First-principles data

With r2SCAN on r2SCAN+rVV10 geometries, we obtain for a surface Ru atom (bonded to H and 9 Ru; level with the adsorbate-free surface's top heavy atom) beside the adsorbed product of the step SiMe3* → SiMe2* + Me* (earlier: SiMe3(NMe2) dissociates at its bond to NMe2) on adsorbate-free Ru (0001) facet (coverage 0.99 × 10¹⁴ cm⁻²) (remark: the product may have lower forms) a Bader charge on Ru in the ground state of -0.01 e and a QTAIM charge of Ru in the presence of the core hole, including the hole's charge of -0.28 e. With PBE0-D3(BJ)/SMD//B3LYP-D4, we obtain for the aqueous cleavage of the P-O bond of [PH(O)(OH)-OPH(O)2]⁻ by water (3 further explicit waters, in pure water, direct path with no adduct) (remark: this method missed its lab check; the change with temperature is unreliable) a per-bond log10 TST rate (rate in s⁻¹) in water alone at T = 80 °C of -2.2 and a per-bond log10 TST rate (rate in s⁻¹) in water alone at T = 160 °C of -0.2. With r2SCAN+rVV10, we obtain for the reaction MoCl5 → MoCl4* + Cl* (dissociative adsorption) on bare TiN(100) (1.16 nm² cell) (remark: its electronic state is in doubt) a zero-point energy correction to the activation energy from the adsorbed state of -0.01 eV, a zero-point correction to ETS, with the separated reactants as the zero of energy of 0.04 eV and a zero-point correction to E_ads before reaction of 0.05 eV. With LAK on r2SCAN geometries, we obtain for an O atom (bonded to 3 Ga; 3.14 Å from the defect) at an O vacancy (charge +2; the missing O was bonded to 1 In and 2 Ga; nearest metals Ga at 1.7 Å, Ga at 2.1 Å, In at 2.8 Å, Zn at 3.0 Å and Ga at 3.4 Å) in amorphous In-Ga-Zn oxide (In:Ga:Zn = 1:4:1) (remark: such values missed their lab check; a learned potential made the glass) a ¹⁷O quadrupole coupling constant (C_Q) of 3.65 MHz. Calculations on the electron-impact fragmentation of Fe(C2H4)(CO)3 gas into the anion Fe(CO)3⁻ and the cation C2H4⁺ with PBE0-D3(BJ)//ωB97X-D3(BJ) (remark: not checked against measurements; a ground state's spin is unsure) yield a 0 K thermochemical limit for the reaction of 9.81 eV. With ωB97M-V/SMD//B3LYP-D4, we obtain for the transition state in the aqueous oxidation of the Ge-H bond of GeH3-H by H2O2 (3 further explicit waters, etchant at 1 mol/L, one-step oxidation; at this point: Ge-O forms, H-O forms, Ge-H breaks, O-O breaks and 4 H transfers) (remark: probably too high, as this functional overestimates saddles with a long O-O bond) a Ge-H Wiberg bond order (bond to the leaving group) of 0.56, a q_IAO(central Ge) of 0.49 e, a q_IAO(leaving H) of 0.06 e and a Ge-O Wiberg bond order (forming bond) of 0.14. Calculations on F on S's site in 2H-MoS2 (space group P63/mmc) with HSE06 (remark: this method missed its lab check on levels) yield a zero-phonon line energy E_ZPL for capture of an electron by the defect with charge +1 of 0.94 eV, a dFC (electron capture, initial charge state +1) of 0.35 eV, an average vibrational quantum for electron capture by a centre of charge +1 of 24 meV, a S (Huang–Rhys, lower bound) for e⁻ capture at q = +1 of 14.6, a classical electron capture barrier for charge state +1 of 0.25 eV and a photoluminescence peak energy for radiative recombination of a conduction-band electron with the defect in charge state +1 of 0.59 eV. Calculations on the gas-phase reaction AuCl(C2H4) → AuCl + C2H4 with a collision-limit estimate on ωB97M-V//PBE0-D3(BJ) (remark: not checked against measurements) yield a common logarithm of an upper bound on the high-pressure-limit rate constant in s⁻¹ at 200 °C of -3.0, a common logarithm of an upper bound on the high-pressure-limit rate constant in s⁻¹ at 300 °C of 0.6 and a common logarithm of an upper bound on the high-pressure-limit rate constant in s⁻¹ at 400 °C of 3.1. Calculations on H2O adsorbed on fluorinated MgO(111), with 13.1 bridging F per nm² (1.09 intact molecules per nm²) with HSE06-D3//r2SCAN+rVV10 (remark: not checked against measurements) yield an adsorption energy (negative if bound) of -0.14 eV. Calculations on the band of the Al-O stretch of OH bonded to two Al (mixed with the motion of the slab's own bonds; 3 modes per cell) at the reacting site after the step O-H* + HfI4 → O-HfI3* + HI on hydroxylated α-Al2O3(0001), with 15.3 bridging OH per nm² (1.4 nm² cell) with PBEsol (remark: the product may have lower forms) yield an average bond length for the stretching mode of 1.816 Å. With optB86b-vdW on r2SCAN geometries, we obtain for vacancy-mediated migration of Co in tantalum disilicide (TaSi2) (space group P6_222, hexagonal) (on the Ta sublattice, in a pair with one Ta vacancy) (remark: not checked against measurements; an upper bound; a lower path may be missing; activation energies built on it missed their lab check) a migration energy along [001] of 5.05 eV, an upper bound on the barrier to 3D long-range migration, Em of 5.32 eV and a peak energy of the highest impurity–vacancy exchange step, measured from the most strongly bound impurity–vacancy pair of 2.84 eV. With HISS, we obtain for one added water molecule (whole or as two hydroxyls) in amorphous Ga-Zn oxide (Ga:Zn = 2:1) (at a site beside a void where it rests at charge 0 as two hydroxyls, with O bonded to Zn at 1.98 Å, Zn at 2.31 Å, and O bonded to Ga at 1.91 Å, Zn at 1.98 Å) (remark: a learned potential made the glass; not checked against measurements, and a related check on crystals missed; one site in one model; includes a lasting rearrangement of the glass) a reaction energy for dissociation of the molecule into two hydroxyls of 0.00 eV. Calculations on Heusler YPd2Pb (r2SCAN-optimized geometry) with HSE06 (remark: the lattice has imaginary phonons at 295 K in one or more functionals) yield a specific Sharvin conductance, (001) plane of 0.554 ×10¹⁵ S/m², a specific Sharvin conductance, (110) plane of 0.553 ×10¹⁵ S/m² and a specific Sharvin conductance, (111) plane of 0.564 ×10¹⁵ S/m². With ωB97M-V//ωB97X-D3(BJ), we obtain for the protolytic elimination of HI from TaI5 + N2H4 to form Ta(NH2NH)I4 in the gas phase (remark: this method missed its lab check on activation energies) a TS enthalpy at 298 K relative to separated reactants (singlet pathway, step 1 of 2) of -50.2 kJ/mol. With DD-PBE0 on HSE06 geometries, we obtain for a Ga vacancy (V_Ga) in cubic gallium(III) phosphide (charge -2, spin 1/2, about C3v symmetry, nucleus: P with 3 Ga at 2.35 to 2.36 Å, with the most spin) (remark: the isotropic part lacks core polarization) an isotropic ³¹P hyperfine coupling constant of 411 MHz and an axial hyperfine parameter b of phosphorus-31 (with A∥ = a + 2b) of 191 MHz. With PBE0-D3(BJ)//ωB97X-D3(BJ), we obtain for the gas-phase dissociative ionization e⁻ + Ge(OH)(dmap) → Ge(dmap) + OH⁺ + 2 e⁻ (dmap: 1-dimethylamino-2-propoxo) (remark: not checked against measurements) a 0 K thermochemical limit for the reaction of 17.18 eV. Calculations on the aqueous cleavage of the Si-N bond of SiH3-NHSiH3 (a cluster model of hydrogen-rich nitride or polysilazane) by F⁻ (3 extra explicit H2O, [etchant] = 1 M, associative pathway) with LC-ωPBE-D3(BJ)/SMD//B3LYP-D4 (remark: this method missed its lab check; the change with temperature is unreliable; rough, as its top isn't a saddle; ωB97M-V's Si-N barriers are far below those from measured etch rates) yield a per-bond log10 TST rate (rate in s⁻¹) for 1 M etchant at T = 80 °C of -0.5. Calculations on an isolated pair of neutral Ne and Rb atoms (lowest electronic state found, the interaction energy over the bare nuclei's repulsion) with scalar-relativistic r2SCAN (remark: not checked against measurements) yield a Coulomb screening function at an internuclear distance of 1.1 Å of 0.00960, a Coulomb screening function at an internuclear distance of 1.2 Å of 0.00740, a Coulomb screening function at an internuclear distance of 1.3 Å of 0.00571, a Coulomb screening function at an internuclear distance of 1.4 Å of 0.00435, a Coulomb screening function at an internuclear distance of 1.5 Å of 0.00326 and a Coulomb screening function at an internuclear distance of 1.6 Å of 0.00241. With transition-state theory on optB88-vdW//r2SCAN+rVV10, we obtain for the reaction Cl* + BuSH → SBu* + HCl (BuSH = butanethiol) on Cu(100), with half a layer of Cl in fourfold hollows (c(2×2)) (at a gas pressure of 10 Pa, in a 1.01 nm² simulation cell) (remark: r2SCAN+rVV10 missed its lab check on sticking probabilities) a common logarithm of the net per-site reaction rate in s⁻¹ at 150 °C, competition from other reactions ignored of -9.3, a common logarithm of the net per-site reaction rate in s⁻¹ at 250 °C, competition from other reactions ignored of -7.8, a common logarithm of the net per-site reaction rate in s⁻¹ at 350 °C, competition from other reactions ignored of -6.7 and a common logarithm of the net per-site reaction rate in s⁻¹ at 450 °C, competition from other reactions ignored of -5.9. With ωB97M-V/SMD//B3LYP-D4, we obtain for the transition state in the aqueous cleavage of the Ge-Si bond of GeH2(SiH3)-SiH3 (a cluster model of SiGe) by HF2⁻ with NH4⁺ (3 further explicit waters, etchant at 1 mol/L, its parts already together, direct path with no adduct; at this point: Ge-F forms, Ge-Si breaks and H transfer) a Ge-Si Wiberg bond order (bond to the leaving group) of 0.19, a q_IAO(central Ge) of 0.61 e, a q_IAO(leaving Si) of -0.03 e and a Ge-F Wiberg bond order (forming bond) of 0.48. Calculations on the transition state in the aqueous cleavage of the B-O bond of [BF3-OH]⁻ by HF with H3O⁺ (3 further explicit waters, etchant at 1 mol/L, its parts already together, direct path with no adduct; at this point: B-F forms, B-O breaks and H transfer) with B3LYP-D4/C-PCM yield a distance between the central B and the leaving O of 2.487 Å, a magnitude of the imaginary frequency ν‡ of 150 cm⁻¹, a length of the forming B–F bond of 2.360 Å and an angle between the incoming and leaving groups at the reaction center of 173 °. With PBE0-D3(BJ)//ωB97X-D3(BJ), we obtain for the gas-phase DEA channel TaF(OH) + e⁻ → TaF⁻ + OH (remark: not checked against measurements; a ground state's spin is unsure) a 0 K thermochemical limit for the reaction of 4.90 eV. Calculations on the reaction OH* + CF3COOH → O2CCF3* + H2O (surface group's replacement) on hydroxylated m-ZrO2(-111) (4.5 bridging OH nm⁻²) (1.33 nm² surface cell) with rev-vdW-DF2//r2SCAN+rVV10 (remark: not checked against measurements; a barrierless path may exist; a higher saddle may lie on the way; a lower path may exist; the product isn't quite the equation's; the saddle covers only a later part of the step) yield an activation barrier relative to the start of the reaction pathway of 0.08 eV, a ΔE‡ measured from the infinitely separated reactants of -1.47 eV, an Ea,rev (from adsorbed products) of 0.25 eV and a ΔE‡_overall, largest rise from any state to a subsequent one, desorption step included of 0.87 eV. With scalar-relativistic r2SCAN, we obtain for an isolated pair of neutral Sc and Ir atoms (lowest electronic state found, spin-unrestricted) an expectation value of the S² operator with the atoms 1.3 Å apart of 0.00, an expectation value of the S² operator with the atoms 1.4 Å apart of 0.00, an expectation value of the S² operator with the atoms 1.5 Å apart of 0.00, an expectation value of the S² operator with the atoms 1.6 Å apart of 0.00 and an expectation value of the S² operator with the atoms 1.8 Å apart of 0.00. With LAK on r2SCAN geometries, we obtain for a Zn atom (bonded to 4 O and 1 H; to 5 O without the defect; 1.85 Å from the defect) at an O vacancy holding one H (charge +1; as H on metal; the missing O was bonded to 2 Ga and 1 Zn; nearest metals Ga at 1.8 Å, Zn at 1.9 Å, Zn at 2.5 Å, Ga at 3.2 Å and Zn at 3.6 Å) in amorphous Ga-Zn oxide (Ga:Zn = 1:2) (remark: such values missed their lab check; a learned potential made the glass; includes a lasting rearrangement of the glass; the sign means little, as η is near 1) a ⁶⁷Zn quadrupole coupling C_Q (eQV_zz/h) of 23.1 MHz. Calculations on gaseous Te(vinyl)2 (name: divinyltellurium) with ωB97M-V without VV10//ωB97X-D3(BJ) yield a magnitude of the dipole moment of 0.84 D. With r2SCAN+rVV10, we obtain for adsorbed Rh cluster of size n = 4 on Ag(111) (unreacted with the surface) (remark: this method missed its lab check; its magnetic state differs between methods) an energy of the heaped or upright form less the flat-lying form of 1.02 eV. Calculations on H_i in a-In-Ga-O (In:Ga = 1:5) (charge state q = +1, hydroxyl with r(O–Ga) = 1.87, 2.06 Å and r(H···O) = 1.96 Å to the next O) with r²SCAN (remark: a learned potential made the glass; this method's wavenumbers just missed their lab check) yield a harmonic ν(O-H) of 3584 cm⁻¹, an O–H bond length of 0.972 Å and a H Bader charge of 0.60 e. With HSE06-D3(BJ)//r2SCAN+rVV10, we obtain for the etch step *TiF2 + HF(g) → *TiF2-F + H (on 1 O) (HF splitting its H-F bond; once the site has reacted with 2 HF) on bare tetragonal SrTiO3(001), TiO2-ended (1.21 nm² cell) (remark: not checked against measurements; a barrierless path may exist; a lower path may exist; the reference surface relaxed to a lower form) an energy barrier referenced to an intermediate of 0.45 eV and a relative energy of the transition state, with the separated reactants as zero of -0.33 eV. With LDA, we obtain for wurtzite Al0.83Sc0.17N alloyed with Y at 16.7% of the cation sites (0 GPa, one Al32Sc8Y8N48 quasirandom supercell, spatially uniform +P to −P switching through P6_3/mmc) (remark: not checked against measurements) an energy barrier for polarization reversal of 106.4 meV per formula unit and an energy of the switched state referenced to the as-built state, dopants staying on the same sites of -10.3 meV per formula unit. With HSE06, we obtain for Mn replacing Si (Mn_Si) in beta-silicon nitride (spin-polarized, total moment 3 μB at charge state 0 and 4 μB at charge state -1) (remark: from an extrapolated curve; such barriers missed their lab check, and real ones can be far lower) a classical activation energy for hole capture at charge -1, from the CC diagram of 0.19 eV. Calculations on the wet-etch step in which NH3 in water breaks the Si-O bond of the SiO2 cluster model SiF3-OSi(OH)3 (3 extra explicit H2O, [etchant] = 1 M, associative pathway) with LC-ωPBE-D3(BJ)/SMD//B3LYP-D4 (remark: this method missed its lab check) yield a G(INT4, adduct) − G(separated reactants) at 25 °C of 1.8 kJ/mol, a ΔG of TS5 (Si–O cleavage) vs. separated reactants at 25 °C of 17.3 kJ/mol and a Gibbs energy ΔG of the post-reactive complex relative to the reactants at infinite separation (25 °C) of -2.6 kJ/mol.